First-principles data

At the DFT (r2SCAN) level, MgCoGe [P4/nmm, #129] shows a V/N of 15.2 Å^3/atom. At the DFT (r2SCAN) level, CeIn6Ga [Fm-3m, #225] shows a V/N of 25.5 Å^3/atom.